Simulation summary

YIr2In7 in #139 / r2SCAN+rVV10 / formation energy per atom: -0.40 eV/atom